{"compound": "clean Ge(001)-(2×1) under −3.0% biaxial strain", "system": "neutral Sn atom on Ge's site, periodic surface cell, 1.20 nm²", "method": "HSE06-D3(BJ)//r2SCAN+rVV10", "remark": "r2SCAN+rVV10 missed its lab check", "segregation energy from the ninth to the top atomic layer, negative if favourable [eV]": -0.56, "segregation energy from the ninth to the second atomic layer, negative if favourable [eV]": -0.20, "E_seg, 9th → 3rd layer, between dimer rows (negative if favorable) [eV]": -0.20, "segregation energy to the 4th atomic layer from the 9th, between the dimer rows (negative = energetically favored) [eV]": -0.14, "E_seg(9→6), negative = favourable [eV]": 0.01}
{"compound": "hydrogen-covered germanium (001) 2×1 surface", "system": "neutral Bi atom on Ge's site, periodic surface cell, 1.28 nm²", "method": "r2SCAN+rVV10", "remark": "this method missed its lab check; includes a rearrangement of the surface", "segregation energy from the ninth to the top atomic layer, negative if favourable [eV]": -0.33}
{"compound": "hydrogen-terminated Si(001)-2×1 surface with an in-plane strain of −3.0%", "system": "neutral In atom on Si's site, slab area 2.22 nm² per cell", "method": "r2SCAN+rVV10", "remark": "this method missed its lab check", "segregation energy from the ninth atomic layer to the top atomic layer (negative if favourable) [eV]": -0.55, "segregation energy from the ninth atomic layer to the second atomic layer, negative if favorable [eV]": -0.23, "energy to move the atom from the ninth to the third atomic layer in the trough between dimer rows, negative if favourable [eV]": -0.39, "energy to move the atom from the ninth to the third atomic layer below a dimer row, negative if favourable [eV]": 0.03, "surface segregation energy from the 9th to the 4th atomic layer (between dimer rows), negative if favored [eV]": -0.27, "layer-9-to-layer-4 segregation energy at an under-row site, negative for favourable segregation [eV]": 0.25}